[r²SCAN] Y6Si2AsSe3 (C2/m): field gradient Vzz (Si) = 0.17 ×10²¹ V/m², field gradient's asymmetry (Si) = 0.42, field gradient Vzz (As) = 1.40 ×10²¹ V/m², field gradient's asymmetry (As) = 0.35, quadrupole coupling size (As) = 10.5 MHz, highest NQR line (As) = 5.37 MHz
[r2SCAN+rVV10 shifted to the HSE06 gap] C7H3NO4Zn (Pna2_1, orthorhombic): refractive index at 589 nm (along a) = 1.64, refractive index at 589 nm (along b) = 1.82, refractive index at 589 nm (along c) = 1.87